Computed values

According to rVV10, a neutral selenium-site vacancy (V_Se) (site 3 of 3) in WMoSSe₃ [P3m1] (periodic cell with 24 atoms) has an average outward movement of the atoms coordinating the defect site of -0.032 Å and a maximum atomic displacement in the host lattice of 0.041 Å.
According to PBE+D3(BJ), a neutral selenium-site vacancy (V_Se) in Ga₂TeSe [P-6m2] (periodic cell with 32 atoms) has an average outward movement of the atoms coordinating the defect site of -0.108 Å and a maximum atomic displacement in the host lattice of 0.475 Å.
According to PBE, a neutral arsenic-site vacancy (V_As) in In₂NAs [R3m] (periodic cell with 28 atoms) has an average outward movement of the atoms coordinating the defect site of -0.194 Å and a maximum atomic displacement in the host lattice of 0.454 Å.
At the PBE level, a neutral silicon vacancy (V_Si) in diamond cubic Si [Fd-3m] (periodic cell with 54 atoms) shows an average outward movement of the atoms coordinating the defect site of -0.099 Å and a maximum atomic displacement in the host lattice of 0.099 Å.
At the r2SCAN level, a neutral tungsten-site vacancy (V_W) (site 2 of 2) in W₃MoSi₈ [Cmmm] (periodic cell with 36 atoms) shows an average outward movement of the atoms coordinating the defect site of -0.041 Å and a maximum atomic displacement in the host lattice of 0.075 Å.
According to LDA, a neutral bismuth-site vacancy (V_Bi) in YPtBi [F-43m] (periodic cell with 24 atoms) has an average outward movement of the atoms coordinating the defect site of 0.095 Å and a maximum atomic displacement in the host lattice of 0.095 Å.
According to PBEsol, a neutral N vacancy (site 4 of 8) in Ge3Si3N8 [Pm] (28-atom cell) has an average outward movement of the atoms coordinating the defect site of -0.099 Å and a maximum atomic displacement in the host lattice of 0.106 Å.
According to PBEsol, a neutral oxygen-site vacancy (V_O) (site 2 of 5) in K₂TaNbO₆ [Pm] (periodic cell with 30 atoms) has an average outward movement of the atoms coordinating the defect site of 0.157 Å and a maximum atomic displacement in the host lattice of 0.227 Å.
At the PBE+D3(BJ) level, a neutral selenium-on-sulfur antisite defect (Se_S) (site 1 of 2) in Mo₂S₂SeTe [P3m1] (24-atom simulation cell, -3% equibiaxial strain parallel to (0001)) shows an average outward movement of the atoms coordinating the defect site of 0.026 Å and a maximum atomic displacement in the host lattice of 0.027 Å.
According to PBE, a neutral Hf vacancy in HfZrC2 [P4/mmm] (32-atom cell) has an average outward movement of the atoms coordinating the defect site of 0.111 Å and a maximum atomic displacement in the host lattice of 0.116 Å.
According to PBE, a neutral Ga-on-P antisite (next to 1 Al and 3 Ga) in InGaAlP3 [P3m1] (24-atom cell) has an average outward movement of the atoms coordinating the defect site of 0.095 Å and a maximum atomic displacement in the host lattice of 0.145 Å.
At the r2SCAN+rVV10 level, a neutral selenium-site vacancy (V_Se) (site 2 of 2) in ZrMoSe₂Te₂ [Pm] (periodic cell with 24 atoms) shows an average outward movement of the atoms coordinating the defect site of -0.101 Å and a maximum atomic displacement in the host lattice of 0.412 Å.
According to LDA, a neutral N vacancy (site 1 of 2) in HfWN [P31m] (27-atom cell) has an average outward movement of the atoms coordinating the defect site of 0.004 Å and a maximum atomic displacement in the host lattice of 0.030 Å.
According to PBEsol, a neutral gallium-on-antimony antisite defect (Ga_Sb) in GaSb [P3m1] (periodic cell with 36 atoms) has an average outward movement of the atoms coordinating the defect site of -0.170 Å and a maximum atomic displacement in the host lattice of 0.176 Å.
At the PBE+D3(BJ) level, a neutral Te vacancy (site 2 of 4) in InSbSeTe2 [Cm] (30-atom cell) shows an average outward movement of the atoms coordinating the defect site of 0.220 Å and a maximum atomic displacement in the host lattice of 0.238 Å.
According to PBEsol, a neutral zirconium-on-niobium antisite defect (Zr_Nb) in ZrNbN₂ [P3m1] (periodic cell with 36 atoms) has an average outward movement of the atoms coordinating the defect site of 0.044 Å and a maximum atomic displacement in the host lattice of 0.046 Å.
At the PBEsol level, a neutral sulfur-site vacancy (V_S) in MnS [R-3m] (periodic cell with 28 atoms) shows an average outward movement of the atoms coordinating the defect site of -0.237 Å and a maximum atomic displacement in the host lattice of 0.644 Å.
According to PBE, a neutral aluminum-on-cadmium antisite defect (Al_Cd) in spinel CdAl₂O₄ [Fd-3m] (periodic cell with 28 atoms) has an average outward movement of the atoms coordinating the defect site of -0.270 Å and a maximum atomic displacement in the host lattice of 0.276 Å.
According to PBE, a neutral potassium-site vacancy (V_K) (12-fold site) in K₃Mn₂Cl₇ [I4/mmm] (periodic cell with 24 atoms) has an average outward movement of the atoms coordinating the defect site of 0.015 Å and a maximum atomic displacement in the host lattice of 0.124 Å.
According to PBEsol, a neutral germanium-on-carbon antisite defect (Ge_C) (site 3 of 4) in Si₅C₄Ge [Cm] (periodic cell with 30 atoms) has an average outward movement of the atoms coordinating the defect site of 0.309 Å and a maximum atomic displacement in the host lattice of 0.349 Å.
According to PBEsol, a neutral germanium-on-titanium antisite defect (Ge_Ti) in Ti₂SiGe [P2/m] (24-atom supercell, +1.5% in-plane biaxial strain, (001)-oriented in the ordered crystal's frame) has an average outward movement of the atoms coordinating the defect site of 0.032 Å and a maximum atomic displacement in the host lattice of 0.258 Å.
According to r2SCAN, a neutral iridium-site vacancy (V_Ir) in LaIr₃Ge₂ [P6/mmm] (periodic cell with 36 atoms) has an average outward movement of the atoms coordinating the defect site of -0.003 Å and a maximum atomic displacement in the host lattice of 0.141 Å.
According to r2SCAN, a neutral Te vacancy (next to 1 Mo and 2 Re) in MoReS2Te2 [Imm2] (24-atom cell) has an average outward movement of the atoms coordinating the defect site of 0.063 Å and a maximum atomic displacement in the host lattice of 0.112 Å.
At the PBE+D3(BJ) level, a neutral zirconium-site vacancy (V_Zr) in ZrSnTe₄ [P3m1] (periodic cell with 24 atoms) shows an average outward movement of the atoms coordinating the defect site of -0.145 Å and a maximum atomic displacement in the host lattice of 1.245 Å.